Calculated properties

crystal  space group  system  theory  remark  result
triclinic Zr2N2O  P1, #1  uniaxial strain ∥ [001]: -4.5%  PBE  doubtful  hole mass (harmonic mean over directions) 0.957 m_e
SiO2  P6222  -0.8% biaxial strain in the (11-20) plane  PBE  doubtful  hole mass (harmonic mean over directions) 2.442 m_e
cubic TiSiO4  F-43m, #216  -  PBE+U  doubtful  hole mass (harmonic mean over directions) 1.700 m_e
monoclinic ordered Sn0.125Si0.875C  Cm, #8  uniaxial strain ∥ [001]: -1.5%  GFN1-xTB (tight binding)  -  hole mass (harmonic mean over directions) 1.203 m_e
trigonal KAuSeO6  P312, #149  at p = 12 GPa  mBJ  -  hole mass (harmonic mean over directions) 2.947 m_e
orthorhombic BaPbTi2O6  Pmm2, #25  uniaxial strain ∥ [001]: -1%  PBEsol  doubtful  hole mass (harmonic mean over directions) 0.884 m_e
MgZnO2  Pmn21  +2% biaxial strain in the (001) plane  PBE  -  hole mass (harmonic mean over directions) 0.878 m_e; energy relative to the unstrained cell 5.035 meV/atom; mean in-plane stress, positive in tension 2.961 GPa
tetragonal MgAg2SiSe4  I-4, #82  -  PBEsol  doubtful  hole mass (harmonic mean over directions) 0.980 m_e
monoclinic ordered Sc0.5In0.5N  C2/m, #12  -  LDA  doubtful  hole mass (harmonic mean over directions) 0.593 m_e
monoclinic ordered In0.75Al0.25N  Pm, #6  uniaxial strain ∥ [100]: -2%  mBJ  -  hole mass (harmonic mean over directions) 0.505 m_e
cubic ordered Na0.75Li0.25I  P-43m, #215  -  PBE  doubtful  hole mass (harmonic mean over directions) 1.374 m_e
Sc2InAlO6  R3  -  PBE  doubtful  hole mass (harmonic mean over directions) 1.823 m_e
tetragonal Cd3SiO5  P4/nmm, #129  (001) plane strained biaxially by +1%  PBEsol  doubtful  hole mass (harmonic mean over directions) 1.149 m_e
cubic CsRbPtCl6  F-43m, #216  -  r2SCAN  -  hole mass (harmonic mean over directions) 3.141 m_e
GaAl2As3  Imm2  at 4.5 GPa  PBEsol  -  hole mass (harmonic mean over directions) 0.209 m_e
orthorhombic Pb4Zr2Sb2O13  Imm2, #44  at p = 6 GPa  r2SCAN  -  hole mass (harmonic mean over directions) 0.906 m_e
orthorhombic SrSnS3  Pnma, #62  uniaxial strain ∥ [100]: +1.5%  PBE  -  hole mass (harmonic mean over directions) 0.847 m_e
orthorhombic CsLiTa2O6  Pmm2, #25  -  PBE  -  hole mass (harmonic mean over directions) 1.451 m_e
monoclinic Mg3Al2SnO8  Cm, #8  -  r2SCAN  doubtful  hole mass (harmonic mean over directions) 3.091 m_e
K2Hg3Sn2S8  C2  -  PBEsol  -  hole mass (harmonic mean over directions) 0.919 m_e
monoclinic HfZr2TiO8  Pm, #6  -  PBEsol  -  hole mass (harmonic mean over directions) 2.622 m_e
tetragonal MgSn5O6  P4mm, #99  (001) plane strained biaxially by +1.5%, remaining dimensions unchanged  PBE+D3(BJ)  -  hole mass (harmonic mean over directions) 1.460 m_e; energy relative to the unstrained cell 3.874 meV/atom; mean in-plane stress, positive in tension 2.576 GPa
orthorhombic Pb2TiSnO6  Pmm2, #25  -  PBE  -  hole mass (harmonic mean over directions) 0.617 m_e
monoclinic K2WO4  C2/m, #12  (001) plane strained biaxially by +0.8%  PBEsol  -  hole mass (harmonic mean over directions) 3.143 m_e; energy relative to the unstrained cell 0.442 meV/atom; mean in-plane stress, positive in tension 0.478 GPa
tetragonal MgI2  P4_2/nmc, #137  -  rVV10  doubtful  hole mass (harmonic mean over directions) 1.718 m_e
orthorhombic Cs2S3  Cmc2_1, #36  shear strain of +1.8% between the [010] and [001] directions  PBEsol  -  hole mass (harmonic mean over directions) 2.995 m_e; energy relative to the unstrained cell 0.218 meV/atom; shear stress 0.119 GPa
CaTiO3  Amm2  -  RPBE  -  hole mass (harmonic mean over directions) 1.335 m_e
trirutile ZnTa2O6  -  -  PBEsol  -  hole mass (harmonic mean over directions) 1.870 m_e
trigonal ScBN2  P3m1, #156  -  rSCAN  -  hole mass (harmonic mean over directions) 1.168 m_e
rhombohedral Pb2SnHfO6  R3m, #160  uniaxial strain ∥ [11-20]: -1.5%  PBE  doubtful  hole mass (harmonic mean over directions) 0.962 m_e
ZrNBr  -  sheet, +1% biaxial strain in its plane  PBEsol  -  hole mass (harmonic mean over directions) 1.732 m_e; energy relative to the unstrained cell 2.277 meV/atom; mean in-plane stress, positive in tension 2.128 N/m
berlinite (AlPO4)  P3121  -1.5% uniaxial strain along [11-20]  LDA  doubtful  hole mass (harmonic mean over directions) 4.796 m_e